Computed values

Formula  Space group  Theory  Static dielectric constant κ
SnSiO4  F-43m  DFT-PBEsol  4.4